Formula & Space group & Theory & Result \\
\hline
Mg$_2$NiSn & F$\bar{4}$3m & r²SCAN+rVV10 & mass per unit volume 5.49 g/cm³; cohesive energy E$_c$ 3.04 eV atom⁻¹; D(E$_F$) 0.331 per eV per atom \\
CuCdO$_2$ & I4$_1$/amd & DFT-r2SCAN & mass per unit volume 7.33 g/cm³; E$_{compound}$ − E$_{competing}$ phases 89 meV atom⁻¹; cohesive energy E$_c$ 3.59 eV atom⁻¹ \\
Cu$_2$HfO$_3$ & P$\bar{1}$ & DFT-r2SCAN & mass per unit volume 8.16 g/cm³; E$_{compound}$ − E$_{competing}$ phases 98 meV atom⁻¹; cohesive energy E$_c$ 5.84 eV atom⁻¹ \\
Ga2Mo4O9 & P-3c1 & r²SCAN+U & mass per unit volume 6.60 g/cm³; E$_{compound}$ − E$_{competing}$ phases 31 meV atom⁻¹ \\
Sc4Mg3Ag3 & P4mm & DFT-r2SCAN & mass per unit volume 4.58 g/cm³; E$_{compound}$ − E$_{competing}$ phases 8 meV atom⁻¹; cohesive energy E$_c$ 3.15 eV atom⁻¹; D(E$_F$) 0.62 per eV per atom \\
Cu$_3$GaO$_6$ & Pnma & DFT-r2SCAN & mass per unit volume 5.68 g/cm³; E$_{compound}$ − E$_{competing}$ phases 45 meV atom⁻¹; cohesive energy E$_c$ 4.10 eV atom⁻¹ \\
AuCrTiMoO$_6$ & Pmmm & r²SCAN+U & mass per unit volume 6.28 g/cm³; E$_{compound}$ − E$_{competing}$ phases 247 meV atom⁻¹ \\
ZrTiCr$_2$Mn$_2$ & Imm2 & DFT-r2SCAN & mass per unit volume 6.36 g/cm³; E$_{compound}$ − E$_{competing}$ phases 83 meV atom⁻¹; cohesive energy E$_c$ 3.97 eV atom⁻¹; D(E$_F$) 0.88 per eV per atom \\